| Crystal | Space group | Case | Functional | Minimum direct G0W0 band gap with spin-orbit coupling (HSE06 starting point) [eV] | Smallest vertical gap relative to the band gap Eg, both from HSE06-based G₀W₀ with spin-orbit effects included [eV] |
|---|---|---|---|---|---|
| As1 Cd2 Ge2 P3 | C2 | start: HSE06 | G0W0@HSE06 (with r²SCAN's spin-orbit coupling added) | 1.49 | 0.00 |